[RPBE ΔSCF on r²SCAN+rVV10 geometries] pristine Ta(110), C atom (bonded to H and 2 C, and to 2 Ta of the surface; one of 5 alike) of intact adsorbed aniline, adsorbed at an areal density of 0.81/nm² (remark: not checked against measurements): core-level C 1s binding-energy shift (relative to C bonded to H and 2 C in gaseous aniline, a mean over 5 such atoms, after adding the adsorbate-free surface's work function) = -0.01 eV
[PBEsol ΔSCF on r²SCAN+rVV10 geometries] bare TiN(100), C atom (in C4H12NSi; bonded to 3 H and C; one of 3 alike) of the adsorbed product of the step SiH2(NHtBu)2 → SiH2(NHtBu)* + NHtBu*, coverage 0.86 per nm² (remark: not checked against measurements; the program warned about the relaxation's electronic state; the product may have lower forms; the hole is probably overscreened in this small cell): core-level C 1s binding-energy shift (relative to C bonded to 3 H and C in gaseous SiH2(NHtBu)2, after adding the adsorbate-free surface's work function) = -1.14 eV
[RPBE ΔSCF on r²SCAN+rVV10 geometries] clean cubic TaN(100) in a distorted geometry, C atom (bonded to 3 H and Pt; C-Pt 2.12 Å) of intact adsorbed Pt(MeCp)Me3, adsorbed at an areal density of 0.65/nm² (remark: not checked against measurements; the thin slab distorts; the surface is metastable, as it has a lower form; partly dissociated, with a bond stretched by over 18%; the slab is probably too thin, so it may be 0.4 eV off): C 1s XPS chemical shift vs. C bonded to 3 H and Pt in gas-phase (MeCp)PtMe3 (adsorbate-free surface work function added) = -2.18 eV
[r²SCAN ΔSCF on r²SCAN+rVV10 geometries] OH-terminated m-HfO2(-111) (terminal OH: 2.3 nm⁻², bridging OH: 2.3 nm⁻²), C atom (in C8H10O2Ru; bonded to O and Ru; one of 2 alike) of the adsorbed product of the step Ru(dmbd)(CO)3 → Ru(dmbd)(CO)2* + CO (dmbd = 2,3-dimethylbutadiene), adsorbed at an areal density of 0.76/nm² (remark: not checked against measurements; the product may have lower forms): core-level C 1s binding-energy shift (relative to C bonded to O and Ru in gaseous Ru(dmbd)(CO)3) = -1.13 eV, initial-state part of the C 1s shift (relative to C bonded to O and Ru in gaseous Ru(dmbd)(CO)3) = -0.17 eV, final-state (screening) part of the C 1s shift (relative to C bonded to O and Ru in gaseous Ru(dmbd)(CO)3) = -0.96 eV
[PBEsol ΔSCF on r²SCAN+rVV10 geometries] bare Rh(111), C atom (bonded to 3 C, and to Rh of the surface) of intact adsorbed Ru(EtCp)2, coverage 1.01 per nm² (remark: not checked against measurements; partly dissociated, with a bond stretched by over 18%): core-level C 1s binding-energy shift (relative to C bonded to 3 C and Ru in gaseous Ru(EtCp)2, after adding the adsorbate-free surface's work function) = -0.37 eV
[r²SCAN ΔSCF on r²SCAN+rVV10 geometries] bare GaN (10-10) substrate, C atom (bonded to 3 H and N; one of 2 alike) of intact adsorbed SiMe3(NMe2), adsorbed at an areal density of 1.01/nm² (remark: not checked against measurements; at best metastable, as a reacted form is lower): ΔBE(C 1s) vs. C bonded to 3 H and 1 N in Me3SiNMe2(g) = -0.20 eV, initial-state contribution to the C 1s core-level shift relative to C bonded to 3 H and N in gas-phase SiMe3(NMe2) = 1.35 eV, C 1s XPS shift, final-state part (ref. C bonded to 3 H and 1 N in SiMe3(NMe2) gas) = -1.55 eV
[HSE06 ΔSCF on r²SCAN+rVV10 geometries] hydroxylated (-111) face of monoclinic-phase ZrO2 bearing 4.5 bridging OH groups per square nanometer, C atom (bonded to H, 2 C and Hf; C-C 1.41 to 1.42 Å, C-Hf 2.53 Å; one of 5 alike) of intact adsorbed HfCp2Cl2, adsorbed at an areal density of 0.75/nm² (remark: not checked against measurements; partly dissociated, with a bond stretched by over 18%; at best metastable, as a reacted form is lower; a bond of the surface opens): core-level C 1s binding-energy shift (relative to C bonded to H, 2 C and Hf in gaseous HfCp2Cl2) = -1.31 eV
[r²SCAN ΔSCF on r²SCAN+rVV10 geometries] α-cristobalite SiO2(101) with 4.9 single silanols per nm², C atom (in a molecule with no bond to the surface; bonded to 3 H and Si) of intact adsorbed SiMe(OMe)3, coverage 0.61 per nm² (remark: not checked against measurements): core-level C 1s binding-energy shift (relative to C bonded to 3 H and Si in gaseous SiMe(OMe)3) = 0.83 eV, initial-state part of the C 1s shift (relative to C bonded to 3 H and Si in gaseous SiMe(OMe)3) = 1.37 eV, final-state (screening) part of the C 1s shift (relative to C bonded to 3 H and Si in gaseous SiMe(OMe)3) = -0.54 eV
[PBEsol ΔSCF on r²SCAN+rVV10 geometries] pristine Mo(110), C atom (bonded to 3 H, and to 3 Mo of the surface) of intact adsorbed CH3, adsorbed at an areal density of 0.89/nm² (remark: not checked against measurements): C 1s BE shift from C with 4 bonded H neighbors in CH4 vapor (WF of the adsorbate-free surface added) = -1.80 eV
[RPBE ΔSCF on r²SCAN+rVV10 geometries] bare NiSi(010), in the setting Pnma, whose b is the shortest axis, C atom (bonded to 3 H and C; one of 2 alike) of intact adsorbed AlMe2(OiPr), coverage 0.44 per nm² (remark: not checked against measurements; the thin slab distorts; the surface is metastable, as it has a lower form; at best metastable, as a reacted form is lower): core-level C 1s binding-energy shift (relative to C bonded to 3 H and C in gaseous AlMe2(OiPr), after adding the adsorbate-free surface's work function) = -0.63 eV
[PBEsol ΔSCF on r²SCAN+rVV10 geometries] clean bixbyite In2O3(111) surface, C atom (bonded to 2 H, C and S) of intact adsorbed EtSH, adsorbed at an areal density of 0.56/nm² (remark: not checked against measurements; at best metastable, as a reacted form is lower): C 1s core-level shift vs. C bonded to 2 H, C and S in gas-phase EtSH = -0.39 eV
[PBEsol ΔSCF on r²SCAN+rVV10 geometries] pristine Ru(0001), C atom (bonded to 2 H, N and C; one of 6 alike) of intact adsorbed Ta(NtBu)(NEt2)3, adsorbed at an areal density of 0.63/nm² (remark: not checked against measurements): core-level C 1s binding-energy shift (relative to C bonded to 2 H, N and C in gaseous Ta(NtBu)(NEt2)3, a mean over 6 such atoms, after adding the adsorbate-free surface's work function) = -0.18 eV
[RPBE ΔSCF on r²SCAN+rVV10 geometries] pristine W(110), C atom (bonded to 2 H, N and C; one of 2 alike) of intact adsorbed SiMe3(NEt2), adsorbed at an areal density of 0.88/nm² (remark: not checked against measurements): core-level C 1s binding-energy shift (relative to C bonded to 2 H, N and C in gaseous SiMe3(NEt2), after adding the adsorbate-free surface's work function) = -0.50 eV
[PBEsol ΔSCF on r²SCAN+rVV10 geometries] bare AlN (10-10) substrate, C atom (in C4H12NSi; bonded to 3 H and N; one of 2 alike) of reacted SiMe2(NMe2)2 (split into C4H12NSi (on Al and N) and C2H6N (on Al)), adsorbed at an areal density of 1.08/nm² (remark: not checked against measurements; other products may be lower): C 1s core-level shift with respect to C bound to 3 H and N in gaseous bis(dimethylamino)dimethylsilane = -0.09 eV
[r²SCAN ΔSCF on r²SCAN+rVV10 geometries] bare Si0.5Ge0.5(100), with buckled dimers (p(2×2)), C atom (bonded to H and 2 C, and to Ge of the surface) of intact adsorbed RuCp2, coverage 0.82 per nm² (remark: not checked against measurements; one random arrangement of the alloy; partly dissociated, with a bond stretched by over 18%): core-level C 1s binding-energy shift (relative to C bonded to H, 2 C and Ru in gaseous RuCp2) = -0.84 eV, initial-state part of the C 1s shift (relative to C bonded to H, 2 C and Ru in gaseous RuCp2) = 1.23 eV, final-state (screening) part of the C 1s shift (relative to C bonded to H, 2 C and Ru in gaseous RuCp2) = -2.07 eV
[r²SCAN ΔSCF on r²SCAN+rVV10 geometries] hydroxylated anatase TiO2(001) surface (4.7 terminal OH/nm²), C atom (bonded to 3 H and C) of intact adsorbed EtCOOH, adsorbed at an areal density of 0.78/nm² (remark: not checked against measurements; the real surface's full reconstruction is left out): C 1s CLS vs. C bonded to 3 H and C in gas-phase propionic acid = -0.58 eV, initial-state part of the C 1s shift (relative to C bonded to 3 H and C in gaseous EtCOOH) = 0.62 eV, final-state (screening) part of the C 1s shift (relative to C bonded to 3 H and C in gaseous EtCOOH) = -1.20 eV
[PBEsol ΔSCF on HSE06 geometries] SiO2 on the {0001} faces of 4H-SiC, C atom (bonded to 3 Si at 1.77 to 1.78 Å; 2.1 Å from the defect's centre; 5.7 Å into the 4H-SiC from the interface at the C face (000-1) of 4H-SiC) (the lower in binding energy of 2 such) at a Si vacancy (charge -3; spin moment 1 μB; 6.4 Å into the 4H-SiC from the interface at the C face (000-1) of 4H-SiC) in a stack (remark: atoms' shifts narrowly missed their lab check; one small model of the interface; the mean of any spin-split line): ΔE_B(C 1s) relative to the mean E_B inside the 4H-SiC without the defect = -2.86 eV
[HSE06 ΔSCF on r²SCAN+rVV10 geometries] clean a-InGaZnO4 slab, C atom (bonded to 3 H and C; one of 3 alike) of intact adsorbed dicobalt hexacarbonyl tert-butylacetylene, adsorbed at an areal density of 0.86/nm² (remark: not checked against measurements; one small patch, and a learned potential made the glass): core-level C 1s binding-energy shift (relative to C bonded to 3 H and C in gaseous CCTBA) = -0.13 eV
[PBEsol ΔSCF on r²SCAN+rVV10 geometries] bare Al(111), C atom (in C6H5CoO; bonded to H, 2 C and Co; one of 5 alike) of the adsorbed product of the step CoCp(CO)2 → Co(C5H5)(CO)* + CO*, coverage 0.91 per nm² (remark: not checked against measurements; the product may have lower forms; a charge-transfer final state, so the main line may lie higher): core-level C 1s binding-energy shift (relative to C bonded to H, 2 C and Co in gaseous CoCp(CO)2, after adding the adsorbate-free surface's work function) = -1.90 eV
[r²SCAN ΔSCF on r²SCAN+rVV10 geometries] α-Al2O3 (0001) (hydroxylated, bridging OH: 15.3 nm⁻²), C atom (bonded to H, 2 C and Mg; one of 2 alike) of intact adsorbed Mg(EtCp)2, adsorbed at an areal density of 0.73/nm² (remark: not checked against measurements; partly dissociated, with a bond stretched by over 18%): core-level C 1s binding-energy shift (relative to C bonded to H, 2 C and Mg in gaseous Mg(EtCp)2, C-C 1.42 Å, C-Mg 2.32 Å) = -3.17 eV, initial-state part of the C 1s shift (relative to C bonded to H, 2 C and Mg in gaseous Mg(EtCp)2, C-C 1.42 Å, C-Mg 2.32 Å) = -2.26 eV, final-state (screening) part of the C 1s shift (relative to C bonded to H, 2 C and Mg in gaseous Mg(EtCp)2, C-C 1.42 Å, C-Mg 2.32 Å) = -0.91 eV
[r²SCAN ΔSCF on r²SCAN+rVV10 geometries] germanium (100) surface in the 2×1 reconstruction with one hydrogen atom bonded to each dimer atom, C atom (in C2H6Al; bonded to 3 H and Al; one of 2 alike) of the adsorbed product of the step Ge-H* + AlMe3 → Ge-AlMe2* + CH4, adsorbed at an areal density of 0.78/nm² (remark: not checked against measurements; the product may have lower forms): C 1s BE shift from the vapor-phase AlMe3 value for C with bonds to 3 H and Al = -0.92 eV, initial-state term of the carbon 1s core-level shift (CLS), taking carbon bonded to 3 H and Al in an isolated Al(CH₃)₃ molecule as zero = 0.60 eV, final-state relaxation contribution to the C 1s BE shift with respect to the C atom bonded to 3 H and Al in the gas-phase trimethylaluminium molecule = -1.52 eV
[PBEsol ΔSCF on r²SCAN+rVV10 geometries] (0001) surface of β-Si3N4 with NH2 and NH coverages of 6.0 and 6.0 nm⁻², C atom (bonded to 3 H and O; one of 4 alike) of intact adsorbed Ti(OMe)4, adsorbed at an areal density of 0.67/nm² (remark: not checked against measurements): core-level C 1s binding-energy shift (relative to C bonded to 3 H and O in gaseous Ti(OMe)4) = -1.31 eV
[r²SCAN ΔSCF on r²SCAN+rVV10 geometries] bare Cu2O (111) substrate, C atom (in C11H19O2; bonded to H and 2 C) of reacted 2,2,6,6-tetramethyl-3,5-heptanedione (enol) (split into C11H19O2 (on Cu) and H (on O)), adsorbed at an areal density of 0.81/nm² (remark: not checked against measurements; another termination may be more stable; the surface is metastable, as it has a lower form; includes a rearrangement of the slab; other products may be lower; less sure, as electrons probably drifted into a level that the hole pulls down): core-level C 1s binding-energy shift (relative to C bonded to H and 2 C in gaseous Hthd) = -0.51 eV, final-state (screening) part of the C 1s shift (relative to C bonded to H and 2 C in gaseous Hthd) = -1.52 eV
[PBEsol ΔSCF on r²SCAN+rVV10 geometries] pristine Pt(111), C atom (in C11H10Co2O5; bonded to 2 C and 2 Co) of the adsorbed product of the step CCTBA → CO* + C11H10Co2O5* (CCTBA dissociates at its Co-C bond), adsorbed at an areal density of 0.94/nm² (remark: not checked against measurements; the program warned about the relaxation's electronic state; the product may have lower forms): core-level C 1s binding-energy shift (relative to C bonded to 2 C and 2 Co in gaseous CCTBA, after adding the adsorbate-free surface's work function) = -1.17 eV